Simulation summary

Calculations on the Bi₂In₃S₇(100) surface (space group Cmc2₁, orthorhombic) with DFT-r2SCAN yield an adsorption energy of whole H2O in r2SCAN of -0.69 eV.
With DFT-r2SCAN, we obtain for the Hf₅In₃N₃(0001) surface (space group R3m, rhombohedral) an adsorption energy of whole H2O in r2SCAN of -0.33 eV.
Calculations on the Na₂PdPtCuAg(001) surface (space group Cm, monoclinic) with DFT-r2SCAN yield an adsorption energy of whole H2O in r2SCAN of -0.69 eV.
Calculations on the LaY₂In₃O₉(112̄0) surface (space group P6₃cm, hexagonal) with DFT-r2SCAN yield an adsorption energy of whole H2O in r2SCAN of -1.15 eV.
With DFT-r2SCAN, we obtain for the (10-11) surface of WP (space group P-6m2) an adsorption energy of whole H2O in r2SCAN of -0.82 eV.
With DFT-r2SCAN, we obtain for the HfNb₂C₂(103) surface (space group Immm, orthorhombic) an adsorption energy of whole H2O in r2SCAN of -0.76 eV.
Calculations on the (100) surface of TaW3Si8 (space group P4/mmm) with DFT-r2SCAN yield an adsorption energy of whole H2O in r2SCAN of -0.92 eV.
Calculations on the (001) surface of Ti2NbAu2B4 (space group C2/m) with DFT-r2SCAN yield an adsorption energy of whole H2O in r2SCAN of -0.28 eV.
Calculations on the TaWGaB₂(001) surface (space group Pmmn, orthorhombic) with DFT-r2SCAN yield an adsorption energy of whole H2O in r2SCAN of -0.48 eV.
With DFT-r2SCAN, we obtain for the Sn₆As₄OS(001) surface (space group Cm, monoclinic) an adsorption energy of whole H2O in r2SCAN of -0.26 eV.
With DFT-r2SCAN, we obtain for the Th₃As₅S(001) surface (space group Pmmn, orthorhombic) an adsorption energy of whole H2O in r2SCAN of -0.87 eV.
With DFT-r2SCAN, we obtain for the Mn₃Ir₅(221) surface (space group Cmmm, orthorhombic) an adsorption energy of whole H2O in r2SCAN of -0.49 eV.
With DFT-r2SCAN, we obtain for the Nb₂ReRuAu₂(100) surface (space group Pmma, orthorhombic) an adsorption energy of whole H2O in r2SCAN of -0.93 eV.
With DFT-r2SCAN, we obtain for the MgCuGaSn₃As₆(001) surface (space group P4̄2m, tetragonal) an adsorption energy of whole H2O in r2SCAN of -0.47 eV.
With DFT-r2SCAN, we obtain for the Ti₂InN MAX phase(101̄0) surface an adsorption energy of whole H2O in r2SCAN of -0.81 eV.
Calculations on the Ti₄MoCo₃(110) surface (space group P4/mmm, tetragonal) with DFT-r2SCAN yield an adsorption energy of whole H2O in r2SCAN of -0.90 eV.
With DFT-r2SCAN, we obtain for the (001) surface of Ti2NbOs2Au2 (space group I4/mmm) an adsorption energy of whole H2O in r2SCAN of -0.23 eV.
With DFT-r2SCAN, we obtain for the (001) surface of Hf2TiOs2Au2 (space group I4/mmm) an adsorption energy of whole H2O in r2SCAN of -0.20 eV.
With DFT-r2SCAN, we obtain for the Hf₄Ag₂AlN₂(0001) surface (space group P6₃/mmc, hexagonal) an adsorption energy of whole H2O in r2SCAN of -0.32 eV.
With DFT-r2SCAN, we obtain for the Zr₃Hg₂N₂(0001) surface (space group R3̄m, rhombohedral) an adsorption energy of whole H2O in r2SCAN of -0.25 eV.
With DFT-r2SCAN, we obtain for the Ruddlesden-Popper bilayer calcium ruthenate(100) surface an adsorption energy of whole H2O in r2SCAN of -1.02 eV.
Calculations on the TlHf₂S₄(101) surface (space group P2₁/m, monoclinic) with DFT-r2SCAN yield an adsorption energy of whole H2O in r2SCAN of -0.82 eV.
With DFT-r2SCAN, we obtain for the Rh₂Ir₂Si₃As(100) surface (space group P2₁/c, monoclinic) an adsorption energy of whole H2O in r2SCAN of -0.29 eV.
With DFT-r2SCAN, we obtain for the W₃Ge(001) surface (space group P4/nmm, tetragonal) an adsorption energy of whole H2O in r2SCAN of -0.15 eV.
Calculations on the Pb₃Bi₂₄ThTe₂₄S₄(0001) surface (space group R3m, rhombohedral) with DFT-r2SCAN yield an adsorption energy of whole H2O in r2SCAN of -0.81 eV.
Calculations on the Cu₂GaS₃(311̄) surface (space group Cc, monoclinic) with DFT-r2SCAN yield an adsorption energy of whole H2O in r2SCAN of -0.94 eV.
With DFT-r2SCAN, we obtain for the Nb₃C₂As(0001) surface (space group P6₃/mmc, hexagonal) an adsorption energy of whole H2O in r2SCAN of -1.44 eV.
With DFT-r2SCAN, we obtain for the Cu₃Ga₄Se₈(001) surface (space group I4̄m2, tetragonal) an adsorption energy of whole H2O in r2SCAN of -0.57 eV.
With DFT-r2SCAN, we obtain for the (0001) surface of TaNb2AuC2S (space group R3m) an adsorption energy of whole H2O in r2SCAN of -0.27 eV.
With DFT-r2SCAN, we obtain for the ZrRhIr₂Au₂(001) surface (space group C2/m, monoclinic) an adsorption energy of whole H2O in r2SCAN of -0.25 eV.
Calculations on the Ru₃IrZnGa₃(112̄0) surface (space group R3̄m, rhombohedral) with DFT-r2SCAN yield an adsorption energy of whole H2O in r2SCAN of -0.51 eV.
Calculations on the AlTiN₂(001) surface (space group P4/mmm, tetragonal) with DFT-r2SCAN yield an adsorption energy of whole H2O in r2SCAN of -0.73 eV.